{"compound": "ScSbSe", "space_group": "No. 129", "system": "neutral vacant selenium site, Se-rich", "method": "r2SCAN", "defect formation energy [eV]": 4.55}